LaIrGe3 in I4mm by mBEEF => V/N 19.5 Å³ per atom
Ca-La-Au-In compound CaLaAuIn in F-43m by SOGGA => ΔE_f -0.57 eV atom⁻¹
Nb2SnSSe5 in P3m1 by rVV10 => elastic stiffness constant C33 47.65 GPa, elastic stiffness constant C44 11.16 GPa, Poisson's ratio (Voigt–Reuss–Hill average) 0.261
ordered PtSi0.75Ge0.25 in R3m by MS-PBEl => V/N 15.0 Å³ per atom